OH-terminated amorphous SiO2 (4.1 OH nm⁻²), MoCl5 adsorbed on a full inhibitor layer of ethanol (bound by EtOH + OH* → C2H5O* + H2O; 3.4 per nm²), less one molecule per cell,, 1.45 nm² periodic slab model / optB88-vdW//r2SCAN+rVV10 (remark: not checked against measurements; one patch of a glass that a learned potential made; the slab has a lower form) / non-dissociative adsorption energy (negative if bound) -1.16 eV
free pair of neutral magnesium and krypton atoms, lowest-energy state found, with respect to the isolated atoms / scalar-relativistic MP2 (remark: not checked against measurements) / interaction energy at a separation of 0.2 Å 8262.7 eV / interaction energy at a separation of 0.25 Å 5182.0 eV / interaction energy at a separation of 0.3 Å 3389.5 eV / interaction energy at a separation of 0.35 Å 2306.6 eV / interaction energy at a separation of 0.4 Å 1634.0 eV / interaction energy at a separation of 0.45 Å 1201.0 eV